With r²SCAN, we obtain for α-zirconium nitride iodide (space group Pmmn, #59) a vertical energy spacing from the valence band edge to the next band below of 0.24 eV, a minimum energy separation to the next conduction band for states near the CBM of 1.68 eV, a smallest energy separation to the next band among states near the valence band maximum of 0.16 eV, an energy separation between the CBM and the opposite-spin conduction band edge of 0.00 eV, a magnitude of the exchange splitting of the valence band edge of 0.00 eV and a mean intralayer effective mass of holes with the r²SCAN functional of 0.34 mₑ.